DFT results

Crystal	Space group	Case	Theory	Remark	Result
InGaAl2P2Sb2	P2	-	PBEsol+D3(BJ)+SOC	-	bulk modulus K 67 GPa
lutetium osmium silicide LuOs$_{2}$Si$_{2}$	#139	-	HSE06	-	mean atomic volume 16 Å³/atom
CrB-type tantalum monoboride	-	-	PBEsol	-	DOS near E$_{F}$ (about ±0.2 eV) 0.210 states/eV per atom; Fermi-surface average of v$_{F}$ 6.668 10⁵ m/s
magnesium cadmium mercury oxide MgCd$_{2}$Hg$_{2}$O$_{5}$	#1	-	PBEsol	-	ΔE$_{f}$ -1.0 eV atom⁻¹
SrCaNb$_{2}$N$_{2}$O$_{4}$	#107	-	SevenNet-l3i5 (machine-learned potential)	doubtful: the cell and its end members may not have kept one structure	mixing energy relative to SrNbNO$_{2}$ and CaNbNO$_{2}$ in the P4mm structure 2.427 meV/atom
Ta$_{4}$W intermetallic	#166	-	optB86b-vdW	-	mean atomic volume 17 Å³/atom
magnesium mercury oxide MgHg$_{3}$O$_{4}$	#215	-	PBEsol	-	ΔE$_{f}$ -0.8 eV atom⁻¹
tantalum niobium vanadium sulfide Ta$_{2}$NbVS$_{8}$	#25	-	r²SCAN+rVV10	-	DOS near E$_{F}$ (about ±0.4 eV) 0.299 states/eV per atom; max. atomic spin moment m$_{s}$ 1.397 Bohr magnetons
Al$_{2}$SSe$_{2}$	#44	in the unit cell of Ga$_{2}$SSe$_{2}$	TASK	-	theoretical smallest valence-to-conduction band gap at the same k-point 3.666 eV
MoNi$_{3}$Al$_{2}$ intermetallic	#123	-	r2SCAN	-	mean atomic volume 12 Å³/atom
lanthanum nickel germanide La$_{2}$Ni$_{3}$Ge	#166	-	HSE06	doubtful: it relaxed to a cell whose proportions differ from the given one's by over 8%	ΔE$_{f}$ -0.4 eV atom⁻¹
ZrAsSe	#71	-	MACE-MPA-0 (machine-learned potential)	-	lowest ω$_{opt}$(Γ) (< 0 if imaginary) 94.83 1/cm
CdNbPt2	P4/mmm	-	r2SCAN	-	lowest ω$_{opt}$(Γ) (< 0 if imaginary) 83.72 1/cm
W$_{5}$TiAl$_{2}$ intermetallic	#115	-	HSE06	-	DOS near E$_{F}$ (about ±0.2 eV) 0.319 states/eV per atom
SrBO$_{3}$	#1	-	SCAN+rVV10	doubtful	orientationally averaged effective hole mass (harmonic average) 3.119 mₑ
Sc2N	I41/amd	-	PBEsol	-	ΔE$_{f}$ -1.4 eV atom⁻¹